[DFT-PBEsol] TiNb2Cr (space group P4/mmm): energy of formation = 0.07 eV/atom
[DFT-HSE06] orthorhombic ZrHfFe2Mn2Si4 (space group C222), +3.6% shear strain between [010] and [001]: computed band gap = 0.00 eV